Computed values

With LDA, we obtain for ordered In₀.₂₅Ga₀.₇₅Se₀.₅S₀.₅ (#156) a directionally averaged hole effective mass (harmonic mean) of 0.274 m_e and an enthalpy of mixing ΔH_mix from the P-6m2 end members In₂SeS and Ga₂SeS of 24.46 meV atom⁻¹. Calculations on the (11-20) surface of InSc2N3 (P3m1) (5.2 Å film) with HSE06 yield an IP of 4.62 eV. With LDA, we obtain for Li₅AgCl₆ (#12) a calculated largest eigenvalue gap in the neighborhood of the Fermi level of 3.514 eV and a calculated occupied-unoccupied gap of 3.514 eV. Calculations on zinc-blende ZnSe with GLLB-SC yield a calculated band-gap energy of 2.29 eV. When it is measured, the band gap is 2.58 eV (sphalerite, at Γ). Calculations on PbSnSe₂Te (#160) with rVV10 yield a V/N of 30.2 Å3/atom. With PBE, we obtain for In₃Al₃SbP₂As₃ (#157) (remark: doubtful: it includes the strain energy of another functional's geometry) an enthalpy of formation of -0.31 eV per atom. With PBEsol, we obtain for VNbO₄ (#119) an a of 3.857 angstrom, a c of 9.641 angstrom, a density of 4.812 g/cc, an average nearest-neighbor distance ⟨dNN⟩ of 1.969 angstrom and a shortest interatomic distance of 1.967 angstrom. With PET-OMAD-S (machine-learned potential), we obtain for a neutral vacancy on the vanadium sublattice (v(V)) in C15 ZrV₂ (#227) (Zr-rich case, periodic cell with 24 atoms) (remark: doubtful: the cell isn't fully relaxed) a defect formation energy of 1.79 eV.